When p-type transport in tetragonal Sr3Cu2Sc2O5S2 (space group No. 139) is calculated with r2SCAN+SOC, the Seebeck coefficient at 900 K and a carrier concentration of 1e+18 cm⁻³ is 732 uV/K, the Seebeck coefficient at 900 K and a carrier concentration of 1e+19 cm⁻³ is 533 uV/K, the Seebeck coefficient at 900 K and a carrier concentration of 1e+20 cm⁻³ is 335 uV/K and the Seebeck coefficient at 900 K and a carrier concentration of 1e+21 cm⁻³ is 142 uV/K. We ran DFT-r2SCAN on rhombohedral neodymium oxyfluoride (space group No. 166) (evaluated at temperature T = 300 K) and found that its 50% thermal conductivity accumulation frequency at 100 nm grain size is 99 cm⁻¹ and its 90% thermal conductivity accumulation frequency at 100 nm grain size is 213 cm⁻¹. We ran DFT-r2SCAN on tetragonal BiAl2S4 (space group No. 126) and found that its Frohlich constant for electrons is 2.68, its polaronic binding energy of a conduction electron is 85 meV, its αh is 2.39, its polaron binding energy for holes is 75 meV, its h⁺ polaron eff. mass is 1.9 m₀ and its average energy of the polar longitudinal-optic modes is 31 meV. When Tb2O(SeO3)2 (space group P42/ncm) is calculated with DFT-r2SCAN, the phonon cut-off frequency ν_max is 828 cm⁻¹, the ⟨ωph⟩ is 348 cm⁻¹, the Debye temperature from the mean phonon frequency is 667 K, the largest phonon band gap is 40 cm⁻¹, the zero-point vibrational energy (ZPVE) is 64.7 meV atom⁻¹ and the specific heat cv at 298 K is 0.360 J/g·K. We ran r2SCAN+rVV10 and HSE06 on triclinic Rb4Fe2S5 (space group No. 2) and found that its highest polar longitudinal optical phonon frequency is 397 cm⁻¹. We ran r2SCAN+SOC on p-type transport in orthorhombic perovskite barium metaplumbate (remark: The undoped crystal's own electrons and holes change the coefficient by 10 μV/K or more up to 10¹⁸ per cm³ at 300 K, up to 10²⁰ at 600 K and up to 10²⁰ at 900 K, and the second set's often at heavier doping and lower temperature too. Those values, of which some even have their sign reversed, hang on the gap, and on giving electrons and holes the same relaxation time. r2SCAN usually makes a gap too narrow. HSE06 gives these bands a gap of 0.49 eV) and found that its Seebeck coefficient at 300 K and a carrier concentration of 1e+18 cm⁻³ is 558 uV/K, its Seebeck coefficient at 300 K and a carrier concentration of 1e+19 cm⁻³ is 420 uV/K, its Seebeck coefficient at 300 K and a carrier concentration of 1e+20 cm⁻³ is 232 uV/K and its Seebeck coefficient at 300 K and a carrier concentration of 1e+21 cm⁻³ is 102 uV/K. We ran DFT-r2SCAN on Ba(O2)3 (space group C2/c) and found that its vib. free energy (50 K) is 57 meV atom⁻¹, its vib. free energy (100 K) is 52 meV atom⁻¹, its vib. free energy (200 K) is 33 meV atom⁻¹, its vib. free energy (298 K) is 3 meV atom⁻¹, its vib. free energy (600 K) is -124 meV atom⁻¹ and its vib. free energy (1000 K) is -347 meV atom⁻¹. When monoclinic CaSc2Te4 (space group No. 10) (evaluated at temperature T = 300 K) is calculated with r2SCAN+rVV10, the 50% quantile of the κL-weighted phonon frequency distribution is 49 cm⁻¹ and the 90% quantile of the κL-weighted phonon frequency distribution is 112 cm⁻¹.